Q: What does ωB97X-D3(BJ) give for the pre-reactive complex for the protonolysis reaction NbF₅ + PH₃ → Nb(PH₂)F₄ + HF in the gas phase (singlet state)?
A: The r_Nb–F (bond cleaved in the reaction) is 1.87 angstrom, the Nb-F Mayer bond order (bond broken by the reaction) is 0.93, the r_H–P (bond cleaved in the reaction) is 1.41 angstrom, the H-P Mayer bond order (bond broken by the reaction) is 0.96, the d(Nb–P) for the bond formed by the reaction is 2.75 angstrom and the Mayer bond order (MBO) of the Nb–P bond created during the reaction is 0.48.

Q: What does ωB97X-D3(BJ) give for NbF₅ + Ga(CH₃)₃ → Nb(CH₃)F₄ + Ga(CH₃)₂F (gas-phase ligand exchange)?
A: The reacting Nb-F bond length in reactant 1 is 1.87 angstrom, the Mayer bond order of the first reactant's reacting niobium–fluorine bond is 0.93, the Hirshfeld atomic charge on niobium in reactant 1 is 1.16 e, the Ga–C interatomic distance for the bond undergoing reaction in the second reactant is 1.97 angstrom, the Ga–C Mayer bond order in the second reactant (reacting bond) is 1.03 and the Hirshfeld charge of the gallium atom in the second reactant is 0.52 e.

Q: What does ωB97X-D3(BJ) give for the product complex of the gas-phase ligand exchange NbH3F2 + AlH3 → NbH4F + AlH2F (singlet)?
A: The r_Nb–F (bond cleaved in the reaction) is 3.90 angstrom, the Nb-F Mayer bond order (bond broken by the reaction) is 0.00, the r_Al–H (bond cleaved in the reaction) is 3.50 angstrom, the Al-H Mayer bond order (bond broken by the reaction) is 0.00, the d(Nb–H) for the bond formed by the reaction is 1.73 angstrom and the Mayer bond order (MBO) of the Nb–H bond created during the reaction is 0.96.